DFT results

Calculations on neutral N at an interstitial site in Ir (C2/m, #12) (27-atom supercell) with HSE yield an electronic DOS in a window of about ±0.4 eV centered on the Fermi energy of 0.749 states/eV per atom.

Calculations on N-site O (site 3 of 4) in Ti3Hf3C2N4 (P4mm, #99) (1/16 substitution) with vdW-DF2 yield an electronic DOS in a window of about ±0.4 eV centered on the Fermi energy of 0.300 states/eV per atom.

Calculations on a neutral Mo vacancy in Cr4MoHf (F-43m, #216) (24-atom supercell) with GGA-PBEsol yield an electronic DOS in a window of about ±0.4 eV centered on the Fermi energy of 0.959 states/eV per atom.

Calculations on Si-site Ge (site 1 of 4) in TiSi4TaC6 (P3m1, #156) (1/16 substitution) with r2SCAN+SOC yield an electronic DOS in a window of about ±0.4 eV centered on the Fermi energy of 0.164 states/eV per atom.

With HSE, we obtain for Rh3Se8 (R-3, #148) an electronic DOS in a window of about ±0.4 eV centered on the Fermi energy of 0.247 states/eV per atom.

Calculations on LaRhNiSnSb (Cmme) with rev-vdW-DF2 yield an electronic DOS in a window of about ±0.4 eV centered on the Fermi energy of 0.587 states/eV per atom.

Calculations on Y-site Lu in cubic Laves phase Co2Y (Fd-3m, #227) (1/8 substitution) with r²SCAN yield an electronic DOS in a window of about ±0.4 eV centered on the Fermi energy of 0.831 states/eV per atom, a spin polarization near the Fermi level of -57.52 %, a cell spin magnetic moment of 16.17 μ_B and a largest single-site spin moment (m_max) of 1.420 μ_B.

Calculations on Y-site Ta (next to 2 Cu, 3 S and 1 Se) in CuY4SeS2 (P2/m, #10) (1/16 substitution) with GGA-PBEsol yield an electronic DOS in a window of about ±0.4 eV centered on the Fermi energy of 0.509 states/eV per atom.

With HISS, we obtain for a neutral Sc vacancy in ZrSc6S8 (Fm-3m, #225) (30-atom supercell) an electronic DOS in a window of about ±0.4 eV centered on the Fermi energy of 0.345 states/eV per atom.

Calculations on La2AsTe (R3m, #160) with optB88-vdW yield an electronic DOS in a window of about ±0.4 eV centered on the Fermi energy of 0.539 states/eV per atom.

With LDA, we obtain for a neutral Mg vacancy (next to 2 Mg and 6 Zn) in Zn3Mg4 (R-3, #148) (28-atom supercell) an electronic DOS in a window of about ±0.4 eV centered on the Fermi energy of 0.303 states/eV per atom.

Calculations on GaPt2SrGe (P4/nmm, #129) with r2SCAN+SOC yield an electronic DOS in a window of about ±0.4 eV centered on the Fermi energy of 0.521 states/eV per atom.